titania, (001) film, approximately 9 Å thick, with S on the outermost O sites | DFT (LDA) | ionization potential (IP): 6.2 eV
Sr3Hf2TaO9 (space group P4/mmm), Cl substituting for O (site 2 of 4), 1 in 18 | DFT (r2SCAN) (remark: doubtful: the average over energy may be far from the value at the Fermi level itself, and can even change the other way) | N(E) within ~0.4 eV of E_F: 0.150 states/eV per atom
Al2NP(11-20) surface (space group R3m), film thickness 3.4 Å | hybrid DFT (HSE06) | calculated bandgap energy: 3.6 eV
Cd2SeTe (space group P3m1), Cl dopant on a Se site, 1 out of 9 | DFT-PBEsol | unit-cell parameter a: 4.480 angstrom | unit-cell edge length c: 7.262 angstrom | mean dopant–neighbour distance over the 4 closest atoms: 2.847 angstrom | change in average atomic volume: 1.224 %
theta-Ga2Cu | DFT (LDA) | N(E) within ~0.4 eV of E_F: 0.253 states/eV per atom
Ni2P (space group P31m), neutral P-on-Ni antisite (11-fold site), 27-atom cell | DFT (LDA) | N(E) within ~0.4 eV of E_F: 0.566 states/eV per atom
indium aluminum phosphide In3Al2P5 (space group I-4m2) | DFT-PBEsol (remark: doubtful) | static k value: 12
rock-salt lead sulphide(110) surface, film thickness 18.8 Å | DFT-PBEsol (remark: doubtful: the gap is so narrow that the bands may be crossed or inverted) | calculated lowest direct bandgap: 0.038 eV; vs measured: bulk PbS (rocksalt, Fm-3m): smallest direct gap = 0.41 eV (300 K, direct)
ScAlO3 (space group R32), Ge substituting for Al, 1 in 8 | LAK | calculated largest eigenvalue gap in the neighborhood of the Fermi level: 3.041 eV | calculated HOMO-LUMO energy gap ΔE_HL: 0.758 eV
scandium titanium nitride ScTiN2 (space group R-3m), neutral Ti-on-Sc antisite defect, simulation box of 28 atoms | DFT-PBEsol | N(E) within ~0.4 eV of E_F: 0.316 states/eV per atom
Ta-Nb-Ir compound Ta2NbIr (space group Fm-3m), (110)-oriented surface, film thickness 6.8 Å | DFT-PBEsol | N(E) within ~0.2 eV of E_F: 0.989 states/eV per atom
yttrium tantalum niobium oxide Y2TaNbO8 (space group C2), Zr dopant on an Y site (site 2 of 2), 1 out of 4 | DFT (r2SCAN) | unit-cell parameter a: 6.957 angstrom | lattice parameter b: 10.84 angstrom | unit-cell edge length c: 5.080 angstrom | mean dopant–neighbour distance over the 8 closest atoms: 2.242 angstrom | change in average atomic volume: -2.512 %